1. CdZn2Se2Te [P3m1], neutral missing zinc atom (next to 1 Se and 3 Te), 24-atom host supercell, chemical potentials taken from the elemental phases: r2SCAN+SOC (remark: doubtful: it includes the strain energy of another functional's geometry) defect formation enthalpy ΔHf 2.62 eV
2. Ba4AgZn3 [Pmm2], neutral missing barium atom (next to 7 Zn), periodic cell with 32 atoms: HISS density of states within about 0.4 eV of the Fermi energy 0.784 states/eV per atom
3. ScZrFeGe2 [C2/m]: r2SCAN+rVV10 enthalpy of formation -0.65 eV/atom
4. TiRuP [P31m], sulfur on the phosphorus site (next to 6 Ru and 3 Ti), 1-in-9 replacement: MACE-MPA-0 (machine-learned potential) ΔE_sub 1.07 eV
5. InSbSe3 (100) surface [Pnma], 10.1 Å slab: r2SCAN meta-GGA ionization energy 5.80 eV
6. ScAl3N4 [Amm2], carbon on the nitrogen site (next to 4 Al), 1-in-32 replacement: r2SCAN+rVV10 net spin magnetic moment per cell 1 μ_B, largest atomic spin magnetic moment 0.457 μ_B
7. Fe2CoGe (110) surface [F-43m], 4.0 Å slab: r2SCAN meta-GGA surface energy 1.79 J/m^2
8. Ir4Ni [I4/m]: DFT (PBEsol) density of states within about 0.2 eV of the Fermi energy 1.233 states/eV per atom, Hill shear modulus 191.8 GPa, E_VRH 487.8 GPa, elastic tensor component C11 569.9 GPa, elastic tensor component C12 243.2 GPa, elastic tensor component C13 259.8 GPa
9. MgCd5S2Te4 [P1], neutral magnesium-on-cadmium antisite defect (site 3 of 5), 24-atom host supercell, chemical potentials taken from the elemental phases: PET-MAD-S 1.6 (machine-learned potential) defect formation enthalpy ΔHf -1.19 eV
10. Mg4La2PtPd [Amm2], (010) surface, 8.5 Å film: DFT (PBEsol) electron work function 3.31 eV
11. ZrTaV2Ge2 [P4mm], titanium on the zirconium site, 1-in-4 replacement: mBEEF density of states within about 0.4 eV of the Fermi energy 0.463 states/eV per atom
12. RbKCl2 [Fm-3m]: r2SCAN meta-GGA average electron effective mass 0.39 mₑ